Computed values

With PBE+rVV10L, we obtain for CdI2-type SnSe2 a lowest optical phonon at the zone centre (negative if imaginary) of 115.6 cm⁻¹.
Calculations on GaAlNSb [Pmm2] with SevenNet-0 (machine-learned potential) (remark: doubtful: it relaxed to a cell whose proportions differ from the given one's by over 8%) yield a lowest optical phonon at the zone centre (negative if imaginary) of 62.68 cm⁻¹.
Calculations on orthorhombic Cr3B4 [Immm, No. 71] (-1% biaxial strain in the (001) plane) with PET-MAD-S 1.6 (machine-learned potential) yield an energy relative to the unstrained cell of 3.106 meV/atom and a mean in-plane stress, positive in tension of -6.470 GPa.
Calculations on SiSn [R3m] (-3% biaxial strain in the (0001) plane) with PET-OMat-S (machine-learned potential) yield an energy relative to the unstrained cell of 20.67 meV/atom and a mean in-plane stress, positive in tension of -4.150 GPa.
With PBEsol, we obtain for tetragonal Mg2Zn3O5 [I-4m2, No. 119] (remark: doubtful: the differences between the cells may be largely numerical noise or rounding) a hole mass (harmonic mean over directions) of 0.888 m_e.
Calculations on orthorhombic Ta2WC3 [Cmcm, No. 63] with PBEsol yield a lowest optical phonon at the zone centre (negative if imaginary) of 97.59 cm⁻¹.
Calculations on Zr2CSe MAX phase with SevenNet-0 (machine-learned potential) yield an elastic constant C44 of 67.56 GPa, a Poisson's ratio (Hill average) of 0.280, a longitudinal speed of sound in a polycrystal of 5.767 km/s, a transverse speed of sound in a polycrystal of 3.189 km/s and an elastic Debye temperature of 413.8 K.
Calculations on β-Si3N4 [P63/m] (+1.5% shear strain between [1-100] and [11-20]) with HSE06@PBE yield a theoretical band gap of 5.71 eV. Experimentally, unstrained Si3N4 (amorphous) has a band gap of 5.0 eV (298 K).
Calculations on orthorhombic Pb3HfZr2O9 [Cmmm, No. 65] with PBEsol (remark: doubtful) yield a hole mass (harmonic mean over directions) of 0.500 m_e.
Calculations on tetragonal CaMgHf2P4 [P4/mmm, No. 123] with LDA (remark: doubtful) yield a density of states within about 0.2 eV of the Fermi level of 0.236 states/eV per atom.
Calculations on YNi2Ga2C [I4/mmm] with PBE yield a density of 6.447 g/cm³, a mean distance to the nearest neighbour of 2.202 Å, a lattice constant a of 3.618 Å, a lattice constant c of 14.08 Å and a mean distance from the Ga site to its first shell of neighbours of 1.957 Å.
With PBE, we obtain for Co4GeSi3 [Pm] a magnetic moment of 0.14 μB per atom.